First-principles data

formula & symmetry & system & method & remark & result \\
\hline
cubic CdSe & F-43m & (110) APB, rigidly shifted along the boundary plane from the ideal structure, periodicity 30 Å & HSE06 on r2SCAN geometries & not checked against measurements & calculated band gap reduction 1.055 eV; valence band edge shift with respect to the perfect crystal 0.973 eV; CBM shift relative to the perfect crystal -0.081 eV; calculated band gap of the perfect crystal 1.486 eV \\
CH4_ads on nickel (111) & - & - & detailed balance with unit sticking on optB88-vdW//rev-vdW-DF2 & the same calculation in rev-vdW-DF2 missed its lab check on binding energies & log10 of the desorption rate constant in s⁻¹ at 200 °C 11.0; log10 of the desorption rate constant in s⁻¹ at 300 °C 11.1; log10 of the desorption rate constant in s⁻¹ at 400 °C 11.2 \\
cubic In2O3 & - & Mo_In, In site with 6 O ligands, mean bond length 2.19 Å, net spin moment 0 μB when the charge is +3 and 1 μB when it is +2 & HSE06 hybrid DFT & - & generalized coordinate change ΔQ, charge states +3/+2 1.85 amu^½ Å; maximum atomic displacement between charge states +3 and +2 0.10 Å \\
a-Ta2O5 with an OH site density of 4.7 sites/nm² & - & reaction MoO2Br2 → MoO2Br* + Br*, 1.27 nm² of surface per supercell & ωB97M-V//r2SCAN+rVV10 & r2SCAN+rVV10 missed its lab check on barriers; a higher saddle may lie on the way; includes a surface proton's move; one patch of a glass that a learned potential made; other bonds change too; the saddle may be that of another motion; the slab has a lower form & surface reaction barrier starting from the adsorbed state -0.03 eV \\